DFT results

[r2SCAN] Tb3GaC in Pm-3m, no. 221: average volume per atom = 23.1 Å³/atom
[r2SCAN] CrB-type ScSi: second-highest principal plasma energy divided by the highest = 0.50, flat-surface solar absorptance = 50 %, visible light transmittance of a film 10 nm thick = 32 %, quasi-static Q_LSPR (−ε1/ε2) at 250 nm = 0.00, reflectivity at 250 nm = 45 %, ΔR between polarizations at 250 nm = 3 points
[r²SCAN+U] SrCu3Mn4O12 in Im-3, no. 204: average volume per atom = 9.5 Å³/atom
[strained cells' stresses (r²SCAN+rVV10)] ordered ZnSnSb1.5P0.5 in C2, no. 5: longitudinal elastic constant cl (input to AMSET) = 96 GPa